DFT results

formula  symmetry  case  method  remark  result
siloxane-terminated α-quartz SiO2(0001), bare  -  etch step (*O)2SiF2 + HF(g) + H2O(g) → (*O)SiF3 + *OH + H2O(g) (HF breaking the Si-O back bond, with H2O as the proton's relay; once the site has reacted with 2 HF), in-plane cell area of 1.44 nm²  transition-state theory on RPBE//r2SCAN+rVV10  r2SCAN+rVV10 missed its lab check on barriers  log base 10 of the per-second reaction rate constant of the adsorbed species at 25 °C -1.0
amorphous In-Ga-Zn oxide (In:Ga:Zn = 1:3:6)  -  Zn atom (bonded to 4 O; 3.51 Å from the defect) at interstitial H (charge +1; as a hydroxyl; nearest metals Ga at 2.4 Å, Ga at 2.5 Å, Zn at 2.8 Å, In at 3.4 Å and Zn at 3.5 Å)  DFT-r2SCAN  such values missed their lab check; a learned potential made the glass  ⁶⁷Zn quadrupolar coupling constant C_Q 12.8 MHz; EFG tensor asymmetry 0.88
Ni3Sn4  C2/m  Ni3Sn4-type structure, b < c < a setting, β = 105°, uniaxial tension along [001], all other stress components relaxed  DFT-PBEsol  -  true axial stress σ_t under 1% tensile strain 1.33 GPa; true axial stress σ_t under 2.5% tensile strain 3.04 GPa; true axial stress σ_t under 5% tensile strain 5.35 GPa; true axial stress σ_t under 7.5% tensile strain 6.78 GPa; true axial stress σ_t under 8.8% tensile strain 7.20 GPa; true axial stress σ_t under 10% tensile strain 7.37 GPa
the reaction Ir(CH2CHCH2)(CO)3* + O* → Ir(CH2CHCH)(CO)3* + OH* on Ir(211) precovered with 7.7 O per nm²  -  1.82 nm² cell  RPBE//rev-vdW-DF2  only an estimate, as no saddle converged; the clean surface's cell may differ in width  ΔE_TS relative to the clean surface (gas-phase reference for both) 2.79 eV
ruthenium (Ru)  P63/mmc  S interstitial defect (S_i), ground-state configuration, S adjacent to 6 Ru  DFT-r2SCAN  -  smallest ħω of the three localized S modes in a rigid host lattice 53 meV; S vibrational energy ħω (middle of three modes, frozen host lattice) 62 meV; highest vibrational mode energy ħω of S (host atoms fixed) 62 meV
beta-Ga2O3  C2/m  vanadium (V, which isn't a vacancy) on Ga's site, on the Ga site with 6 O neighbours at a mean 2.00 Å, net spin 1 μB at charge +1 and 2 μB at charge 0  DD-r2SCAN  the host also self-traps holes; such barriers missed their lab check, and real ones can be far lower  classical barrier to hole trapping by the defect in charge state 0, from configuration-coordinate curves 0.69 eV; ΔE_b for h⁺ capture (Marcus), initial charge state 0 0.61 eV
interstitial F at the coincidence interface of Si-terminated CoSi2(111) with Ru(0001)  -  one solute atom per 0.86 nm², matched at 7:13 surface cells, rotated by 5.2°, Ru strained by 2% and 2%  RPBE  the same calculation in r2SCAN missed its lab check; an idealized interface, with no sites tried inside the Ru; the conductor would break within itself first  effect of solute on work of separation, per solute atom, Rice-Wang (positive = cohesion-enhancing, negative = embrittling), CoSi2-side fracture surface carrying the solute -2.69 eV
ordered In0.75Al0.25As  P-43m  Pt at the Al position (Pt_Al), ordered alloy, at the chemical-potential limit that minimizes the defect formation energy, μ_Pt = -1.24 eV and μ_Al = -0.94 eV referenced to the elements  r2SCAN+rVV10 with HSE06 band edges  a lower state may be missing; not checked against measurements  defect formation energy at the valence band maximum (q = +1) 2.39 eV; defect formation energy at the valence band maximum (q = 0) 2.80 eV; formation energy with the Fermi level at midgap 2.80 eV
amorphous In-Zn oxide (In:Zn = 2:1)  -  O atom (bonded to 1 In and 3 Zn; 3.79 Å from the defect) at two interstitial H from a split H2 (charge 0; as one H on metal and a hydroxyl; the metals nearest to either H are Zn at 1.8 Å, In at 2.0 Å, Zn at 2.5 Å, In at 2.6 Å and In at 2.6 Å)  LAK on r2SCAN geometries  such values missed their lab check; a learned potential made the glass  ¹⁷O quadrupole coupling C_Q (eQV_zz/h) -2.28 MHz
cuprite cuprous oxide  -  P interstitial migration, path: the lowest for long-range travel, charge +1  DFT-PBEsol  a rival form or path lies close; not checked against measurements  ΔV_m (> 0 if the migration barrier rises under compression) -8.9 Å3; dE_m/dε for in-plane biaxial strain, (001) plane (ε > 0 in tension, min. over orientations) -2 meV/%; dE_m/dε for in-plane biaxial strain, (001) plane (ε > 0 in tension, max. over orientations) 47 meV/%; lower limit over orientations of the slope of hopping barrier versus tensile strain, uniaxial loading along [110] -25 meV/%; max. dE_m/dε over orientations (uniaxial stress ∥ [110], tensile ε > 0) 25 meV/%
am-In2O3  -  O atom (bonded to 4 In; to 3 In without the defect; 2.64 Å from the defect) at interstitial H (charge -1; as H on metal; nearest metals In at 2.0 Å, In at 2.1 Å, In at 2.4 Å, In at 2.8 Å and In at 3.3 Å)  DFT-r2SCAN  such values missed their lab check; a learned potential made the glass; usually not the lowest form at this charge; the sign means little, as η is near 1  ¹⁷O quadrupole coupling C_Q (eQV_zz/h) -3.17 MHz; EFG tensor asymmetry 0.93
amorphous phase of In-Ga-Zn-O with 3:2:1 cation stoichiometry  -  O atom (neighbours Ga at 1.89 Å (which has 4 O), In at 2.25 Å (5 O), In at 2.35 Å (6 O), In at 2.36 Å (5 O); 2.48 Å from the defect) at an O vacancy holding one H (charge +1; as H on metal; the missing O was bonded to 4 In; nearest metals In at 2.0 Å, In at 2.2 Å, In at 2.2 Å, In at 2.3 Å and Ga at 3.3 Å)  HSE06 on r2SCAN geometries  such values missed their lab check; a learned potential made the glass  ¹⁷O quadrupole coupling C_Q (eQV_zz/h) -2.44 MHz; EFG tensor asymmetry 0.54